Calculated properties

| Formula | Symmetry | Case | Functional | Result |
|---|---|---|---|---|
| Ge5SiN8 | R-3m | biaxial ε∥ = +0.75%, (11-20) plane | HSE06@PBE | calculated band gap 3.13 eV |
| SnGe2SiO8 | Imm2 | - | DFT (r2SCAN) | lattice constant a 6.238 Å; lattice constant b 6.356 Å; lattice constant c 5.835 Å; density 6.030 g/cm³; mean distance to the nearest neighbour 1.844 Å; shortest distance from Si to its first shell of neighbours 1.783 Å |
| EuGa3Al | I4mm | - | DFT (PBE) | calculated band gap 0.00 eV |
| RuMn3Se8 | R-3 | - | DFT (PBEsol) | density of states within about 0.4 eV of the Fermi level 0.577 states/eV per atom; spin polarisation near the Fermi level -85.80 %; largest spin moment on one atom 1.196 μB |